DFT results

Q: What does r²SCAN give for Ca4Ge2O in P21/m?
A: The formation energy from the elements is -1.29 eV atom⁻¹.

Q: What does r2SCAN+rVV10 give for Y4AgSe3 in Cmmm?
A: The formation energy from the elements is -1.59 eV atom⁻¹.

Q: What does r²SCAN give for V12FeGe3 in Pmmm?
A: The formation energy from the elements is -0.30 eV atom⁻¹.

Task: estimate the PBEsol result for Co2CuSnGe in Pmma.
Answer: formation energy from the elements -0.16 eV atom⁻¹

Task: estimate the r2SCAN+rVV10 result for TiRh3Zn2 in Cmmm.
Answer: formation energy from the elements -0.74 eV atom⁻¹

Task: estimate the r2SCAN+U result for YTi7Si8O28 in P1.
Answer: formation energy from the elements -3.20 eV atom⁻¹

Task: estimate the r2SCAN+rVV10 result for CsSmCdTe3 in Cmcm.
Answer: formation energy from the elements -1.32 eV atom⁻¹

Q: What does r²SCAN give for Li3Mg5GeSb3 in R3m?
A: The formation energy from the elements is -0.60 eV atom⁻¹.

Q: What does r2SCAN+rVV10 give for Pb4SeBr6 in Cm?
A: The formation energy from the elements is -0.96 eV atom⁻¹.

Q: What does r²SCAN give for melilite-type Sr2MgGe2O7?
A: The formation energy from the elements is -2.61 eV atom⁻¹.

Task: estimate the r²SCAN result for HfZr2C2 in C2/m.
Answer: formation energy from the elements -0.90 eV atom⁻¹

Task: estimate the r2SCAN+rVV10 result for MnPdTe4 in C2/m.
Answer: formation energy from the elements -0.35 eV atom⁻¹

Q: What does r²SCAN give for V3W3B8 in Pmm2?
A: The formation energy from the elements is -0.62 eV atom⁻¹.

Task: estimate the r²SCAN result for LiZrPd6 in P4/mmm.
Answer: formation energy from the elements -0.57 eV atom⁻¹

Q: What does r2SCAN+U give for Ni2Co(PO4)2 in P21?
A: The formation energy from the elements is -2.01 eV atom⁻¹.

Q: What does r²SCAN give for In6S7 in P21/m?
A: The formation energy from the elements is -0.71 eV atom⁻¹.